Calculated properties

Na2Be5O6 (P-4m2)
functional: HSE06
theoretical band gap E_g: 5.51 eV